Computed values

MgSiO3 in R32 by DFT-r2SCAN → formation energy from the elements -2.85 eV per atom [measured: MgSiO3 (enstatite (orthorhombic), Pbca): formation enthalpy = -1546.8 kJ/mol, or -3.2063 eV/atom (298.15 K)]
Pb5SnIr6 in R32 by PET-OMAD-S (machine-learned potential) → formation energy from the elements 0.23 eV per atom